Formula  Symmetry  Case  Method  Remark  Result
RhAuCu$_2$(110)  No. 123  3.9 Å slab  r²SCAN  -  surface energy 1.68 J/m²
Pd$_2$PtAu$_7$Ag  No. 8  -  EAM (force field)  -  volume 16.3 Å³ per atom
Pt$_2$NiAg(11-20)  No. 166  5.5 Å slab  GGA-PBEsol  -  density of states within about 0.2 eV of the Fermi level 1.413 states/eV per atom; spin polarisation near the Fermi level -62.71 %; largest spin moment on one atom 0.941 μB
MgAu$_7$Al$_2$(110)  No. 139  6.4 Å slab  HSE  -  work function 4.66 eV
NbMoRuC(11-20)  No. 187  6.0 Å slab  HSE  doubtful: it includes the strain energy of another functional's geometry  surface energy 2.81 J/m²
rock-salt InP  Fm-3m  Au substituting for In, 1 in 27  DFT-LDA  doubtful: it includes the strain energy of another functional's geometry  substitution energy 0.55 eV
hexagonal YInO$_3$  No. 185  Si substituting for In (SiIn), 1 of 6 replaced  vdW-DF2  -  substitution energy -1.59 eV
TiV$_2$N  No. 129  Mn substituting for Ti (Mn$_\text{Ti}$), 1 of 8 replaced  r²SCAN  doubtful  lattice constant a 3.024 Å; lattice constant c 10.25 Å; mean distance from the doped site to its 5 nearest neighbours 2.165 Å; change in volume per atom 0.795 %
TiCo$_4$Pt  No. 216  Ir substituting for Co (IrCo), 1 of 16 replaced  GGA-PBEsol  -  density of states within about 0.4 eV of the Fermi level 1.300 states/eV per atom; spin polarisation near the Fermi level -56.76 %; net spin moment of the cell 21.2 μB; largest spin moment on one atom 1.517 μB
AuZn5  P21/m  (010) surface, 12.0 Å film  HSEsol  doubtful: it includes the strain energy of another functional's geometry  surface energy 1.14 J/m²
TiNi$_2$Te$_3$  No. 11  neutral Te vacancy (VTe) (next to 3 Ni and 1 Ti), 24 atoms per supercell, pure elements as reference  r²SCAN  doubtful: it includes the strain energy of another functional's geometry  defect formation energy 2.71 eV
PtAg$_8$  No. 139  -  r²SCAN  -  density of states within about 0.4 eV of the Fermi level 0.221 states/eV per atom